Calculated properties

Formula; Case; Method; Remark; Result
amorphous In-Zn oxide (In:Zn = 1:5); "O atom (bonded to 2 In and 2 Zn; 3.09 Å from the defect) at an O vacancy (charge +2; the missing O was bonded to 3 In and 2 Zn; nearest metals In at 2.5 Å, In at 2.5 Å, Zn at 2.5 Å, In at 2.6 Å and Zn at 2.7 Å)"; r²SCAN; "not checked against measurements; a learned potential made the glass; without the cell's charged background, about 0.2 eV higher per unit of positive charge; with the core hole its sign may differ"; "initial-state O 1s core-level binding energy shift relative to the O average in the defect-free film 0.53 eV; change in the atom's initial-state O 1s binding energy on introducing the defect 0.40 eV"
dried amorphous SiO2, with strained, exposed Si and 1.4 free OH per nm²; reaction GeH4 → GeH3* + H* (opening one of the surface's Si-O bonds), 1.45 nm² cell, gas at 10 Pa; transition-state theory on r²SCAN+rVV10; "this method missed its lab check on sticking probabilities; one patch of a glass that a learned potential made; the slab has a lower form"; "Ea(from adsorbed state, 250 °C) in the Arrhenius rate law 0.58 eV; log₁₀ of the Arrhenius prefactor for the surface reaction starting from the adsorbed state, in s⁻¹, at 250 °C 11.0; log10[k(250 °C)/s⁻¹] for the adsorbed precursor state reacting 5.4; log10 kr (reverse reaction, kr in s⁻¹) at 250 °C 0.6; log₁₀ of the forward reaction rate per surface site (s⁻¹) at 250 °C, back reaction ignored -2.4"
In-doped rocksalt Al₀.₆₇Sc₀.₃₃N with 4.17% of the cation sites substituted; stress-free, one quasi-random Al30Sc16In2N48 cell; r²SCAN+rVV10; -; "N effective coordination number 5.8; mean bond distance of N to its bonded neighbours 2.107 Å"
gas-phase EI fragmentation pathway ZrCl₄(NH₃) + e⁻ → [ZrCl₄]⁺ + NH₃ + 2e⁻; -; r²SCAN-D4//ωB97X-D3(BJ); not checked against measurements; 0 K thermochemical threshold energy 11.98 eV